Computed values

- AlTi3C (R-3m, #166), C-site Br, substituted fraction x = 1/7: GGA-PBEsol substitution energy 4.53 eV